First-principles data

| Formula | Symmetry | Case | Theory | Root-mean-square displacement of Sb along one axis at 298 K by r2SCAN with dispersion forces [Å] |
|---|---|---|---|---|
| cubic Ir₃Pa₃Sb₄ | I4̄3d | element: Sb | r²SCAN+rVV10, harmonic | 0.069 |
| rhombohedral Sb₂TeI₂O₁₅ | R3c | element: Sb | r²SCAN+rVV10, harmonic | 0.052 |
| cubic Ni₃Zr₃Sb₄ | I4̄3d | element: Sb | r²SCAN+rVV10, harmonic | 0.068 |